Simulation summary

(101)-oriented Ca4Sr3 surface (space group I4/mmm, no. 139), 9.0 Å slab by r2SCAN -> surface formation energy 0.5 J/m²
(001)-oriented scheelite yttrium lithium fluoride surface, 8.0 Å slab by HSE06 -> average nearest-neighbor distance 1.965 Å, vertical distance between the film's topmost and bottommost nuclei 7.199 Å, minimum nearest-neighbour distance 1.886 Å
AlCdCuS3 (space group Cm, no. 8) by HSE06 -> calculated width of the largest electronic gap close to E_F 1.961 eV, calculated E_gap (HOMO-LUMO) 1.961 eV
BiCaO2I (space group I4mm, no. 107) by HSE06 -> formation enthalpy -1.9 eV atom⁻¹
(001)-oriented KCsO surface (space group C2/m, no. 12), 20.3 Å slab by HSE06 -> calculated smallest valence-to-conduction band gap at the same k-point 1.441 eV
Pd4Sc3Mg2 (space group P-3m1, no. 164) by r2SCAN -> calculated electronic band gap 0.0 eV
AgPd4La2Sb3 (space group P-4m2, no. 115), neutral Sb vacancy defect (VSb) (5-fold site), 30-atom supercell, referenced to the pure elements by PET-MAD-S 1.6 (machine-learned potential) -> E_f 2.1 eV
AgCu6 (space group Immm), (110) surface, 10.5 Å film by SG4 -> workfunction 4.6 eV
NiRh7Pd2 (space group C2) by r2SCAN+rVV10 (remark: doubtful: it includes the strain energy of another functional's geometry) -> formation enthalpy 0.1 eV atom⁻¹
YScTa2Ir4P4 (space group Pm) by HSE06 -> formation enthalpy -1.0 eV atom⁻¹
InAg6Al (space group P4/mmm) by TPSS -> cell volume per atom 17 A^3/atom
AgTi2 (space group I4/mmm, no. 139), As replacing Ti (AsTi), 1/18 substitution by r2SCAN+SOC -> density of states within about 0.4 eV of the Fermi energy 0.784 states/eV per atom